Crystal	Theory	Remark	Thermochemical threshold energy at 0 K [eV]
gas-phase dissociative ionization e⁻ + TaCl2(OMe) → TaCl2 + OCH3⁺ (rearranged) + 2 e⁻	PBE0-D3(BJ)//ωB97X-D3(BJ)	not checked against measurements; a ground state's spin is unsure	12.19